Task: estimate the DFT-r2SCAN result for cubic Al12Re [No. 204].
Answer: mean atomic volume 16 Å3/atom

Q: What does TASK give for orthorhombic B2C2Mg [No. 58]?
A: The theoretical difference between the minimum direct gap and the fundamental gap with the TASK functional is 0.67 eV.

Q: What does derived from AMSET without the carriers' screening of phonons (r²SCAN's bands fitted to HSE06's, with spin-orbit coupling), and from the phonons' Boltzmann equation (r²SCAN) give for tetragonal AgBO4Zn2 [No. 121]?
A: The peak n-type ZT at 600 K with the lattice thermal conductivity scaled from 300 K is 0.0441.

Task: estimate the isotropic Eliashberg theory in r²SCAN result for ZrSi2-type hafnium digermanide.
Answer: Tc (iso. Eliashberg, r2SCAN) 0.0 K
Experimentally, it has a superconducting temperature of 2.2 K.

Q: What does DFT-r2SCAN give for B2 AgSc(111) surface?
A: The WF is 3.2 eV.

Task: estimate the DFT-r2SCAN result for tetragonal lithium aluminum diselenide [No. 122].
Answer: mean atomic volume 23 Å3/atom

Q: What does PBE0 give for rhombohedral AlB2BiO6 [No. 148]?
A: The εs is 17.

Task: estimate the DFT-r2SCAN result for tetragonal HfNi2Si3 [No. 139].
Answer: formation energy per atom -0.4 eV atom⁻¹